compound & symmetry & case & functional & remark & result \\
\hline
3C-silicon carbide & - & Sn dopant on a C site & DD-RSH-CAM & - & 300 K emission peak width (FWHM) for capture of a CBM electron by the +1 charge state 0.43 eV \\
α-gallia & R$\bar{3}$c & Fe in an interstitial position & DFT-HSE06 & a lower state may be missing; this method missed its lab check on levels & 300 K emission peak width (FWHM) for capture of a CBM electron by the +3 charge state 0.69 eV \\
zinc-blende GaAs & F-43m & interstitial Mo & DD-RSH-CAM & a lower state may be missing; this method missed its lab check on levels & photoluminescence linewidth at 300 K for recombination of a valence-band hole with the defect in charge state 0 0.23 eV \\
monoclinic Al7 N8 Sc1 & Cm & Na dopant on an Al site, ordered compound, not a random alloy, Wyckoff site 2a, 4 × N at d$_{avg}$ = 1.91 Å & DD-RSH-CAM & a lower state may be missing; a charge may not be stable & 300 K emission peak width (FWHM) for capture of a CBM electron by the -1 charge state 0.61 eV \\
wurtzite cadmium(II) sulfide & P6$_{3}$mc & Cr dopant on a Cd site & DD-RSH-CAM & this method missed its lab check on levels & 300 K emission peak width (FWHM) for capture of a CBM electron by the +1 charge state 0.43 eV \\
monoclinic Al7 Ga1 N8 & Cm & Ti dopant on an Al site, ordered alloy, Wyckoff position 4b, coordinated by 4 N at an average distance of 1.89 Å & DFT-HSE06 & this method missed its lab check on levels & photoluminescence linewidth at 300 K for recombination of a valence-band hole with the defect in charge state 0 0.64 eV \\
ferroelectric lithium tantalate & - & Ti dopant on a Li site & DD-RSH-CAM & this method missed its lab check on levels & photoluminescence linewidth at 300 K for recombination of a valence-band hole with the defect in charge state +2 0.80 eV \\
diamond (carbon) & - & substitutional Cd & DD-RSH-CAM & - & 300 K emission peak width (FWHM) for capture of a CBM electron by the 0 charge state 0.25 eV \\